First-principles data

* Pa9O2N14 [P-3]: r²SCAN average partial charge on protactinium by Bader partitioning 2.65 e, average partial charge on oxygen by Bader partitioning -1.27 e, average partial charge on nitrogen by Bader partitioning -1.52 e
* trigonal BiK3O9Ta2 [#164]: r²SCAN average partial charge on potassium by Bader partitioning 0.84 e, average partial charge on bismuth by Bader partitioning 2.72 e, average partial charge on tantalum by Bader partitioning 3.03 e, average partial charge on oxygen by Bader partitioning -1.26 e
* monoclinic CsO19P5Ti3 [#8]: r²SCAN average partial charge on cesium by Bader partitioning 0.94 e, average partial charge on titanium by Bader partitioning 2.46 e, average partial charge on phosphorus by Bader partitioning 3.90 e, average partial charge on oxygen by Bader partitioning -1.47 e
* trigonal HgO6TeZr [#163]: r²SCAN average partial charge on mercury by Bader partitioning 1.24 e, average partial charge on zirconium by Bader partitioning 2.69 e, average partial charge on tellurium by Bader partitioning 3.42 e, average partial charge on oxygen by Bader partitioning -1.23 e
* C16H16O4S [P-1]: r²SCAN+rVV10 average partial charge on carbon by Bader partitioning 0.24 e, average partial charge on hydrogen by Bader partitioning 0.05 e, average partial charge on oxygen by Bader partitioning -1.19 e, average partial charge on sulfur by Bader partitioning 0.12 e
* hexagonal FeMoP [#189]: r²SCAN average partial charge on molybdenum by Bader partitioning 0.78 e, average partial charge on iron by Bader partitioning 0.21 e, average partial charge on phosphorus by Bader partitioning -0.99 e
* cubic Mg5Zn24 [#217]: r²SCAN average partial charge on magnesium by Bader partitioning 1.59 e, average partial charge on zinc by Bader partitioning -0.33 e
* hexagonal CaH6Ni2 [#191]: r²SCAN average partial charge on calcium by Bader partitioning 1.53 e, average partial charge on nickel by Bader partitioning 0.29 e, average partial charge on hydrogen by Bader partitioning -0.35 e